When Ca2NI (P63/mmc) is calculated with HSE06 hybrid DFT, the computed band gap is 3.39 eV.
We ran DFT (PBE) on La2Mn2I (P63/mmc) and found that its computed band gap is 0.00 eV.
When Cs3Au(N3)2 (P4/nbm) is calculated with HSE06 hybrid DFT, the computed band gap is 3.49 eV.
When TlCdIBr2 (I4/mcm) is calculated with HSE06 hybrid DFT, the computed band gap is 2.25 eV.
When Sr(OH)Cl·2H2O (Cm) is calculated with r²SCAN+rVV10, the computed band gap is 5.20 eV.
We ran r2SCAN meta-GGA on TiW2C3 (P63/mmc) and found that its computed band gap is 0.00 eV.
We ran r²SCAN+rVV10 on Cs6AuSbPo (Imm2) and found that its computed band gap is 0.60 eV.
When AgScSe2 (R-3m) is calculated with HSE06 hybrid DFT, the computed band gap is 1.63 eV.